Calculated properties

compound & symmetry & theory & mean atomic volume [Å3/atom] \\
\hline
Ga$_2$Ta$_3$ & P4/mbm, #127 & PBEsol & 16 \\